DFT results

[r2SCAN-L] WAu5Pd2 (Fmmm): near-Fermi-level density of states (DOS, window half-width ≈ 0.2 eV) = 0.670 states/eV per atom